Simulation summary

wurtzite ZnO(0001) surface hydroxylated with 5.6 OH/nm² at bridging sites, reaction O-H* + MoF6 → O-MoF5* + HF (with that O pulled off the surface in the product's settled form), 1.08 nm² cell, gas at 10 Pa; transition-state theory on rev-vdW-DF2//r²SCAN+rVV10 (remark: this method missed its lab check on sticking probabilities; includes a rearrangement of the surface; the polar slab has an unscreened field; the saddle may be that of another motion); Arrhenius activation energy at 250 °C, relative to the adsorbed state 0.96 eV; log10 of the first-order rate constant for reaction of the adsorbed species, in s⁻¹, at 250 °C 6.5